Calculated properties

HfN2Sc in P4/mmm, Pb_Hf defect, 1 in 8 / SevenNet-l3i5 (machine-learned potential) / substitution energy 6.3 eV
NiAs-type aluminum arsenide, Mg_Al defect, 1 in 18 / DFT (r2SCAN) / substitution energy -0.3 eV
KTe2Y in R-3m, Sb_Te defect, 1 in 14 / hybrid DFT (HSE06) / substitution energy 2.7 eV
CrGa2Nb6 in P31m, Cd_Ga defect, 1 in 6 / r2SCAN+SOC (remark: doubtful: it includes the strain energy of another functional's geometry) / substitution energy 2.2 eV